First-principles data

## MoCl5/In0.5Ga0.5As(110) adsorption system with a bare substrate, molecular adsorption, coverage 0.69 nm⁻²
r2SCAN+rVV10 results
remark: partly dissociated, with a bond stretched by over 18%; the alloy is an ordered stand-in
shortest bond from adsorbate Cl to surface In: 2.68 Å
shortest bond from adsorbate Mo to surface As: 2.54 Å
shortest bond from adsorbate Cl to surface Ga: 2.35 Å
largest change in Mo-Cl bond length on adsorption: 0.421 Å